Computed values

A Zn atom (bonded to 4 O; 3.69 Å from the defect) at an O vacancy (charge +2; the missing O was bonded to 1 In, 1 Ga and 1 Zn; nearest metals In at 2.1 Å, Zn at 2.2 Å, Ga at 2.4 Å, Zn at 2.9 Å and Zn at 3.0 Å) in amorphous InGaZnO4 was studied in r2SCAN meta-GGA (remark: not checked against measurements; a learned potential made the glass; without the cell's charged background, about 0.2 eV higher per unit of positive charge; with the core hole its sign may differ), where its Zn 1s binding energy shift without final-state effects, relative to the Zn average in the defect-free film equals 0.20 eV and its initial-state Zn 1s core-level binding energy shift relative to the same atom in the defect-free structure equals -0.02 eV.